First-principles data

1. orthorhombic Sc2SbS in #62, (001) surface, 13.1 Å film: vdW-DF-cx theoretical VBM–CBM gap 0.00 eV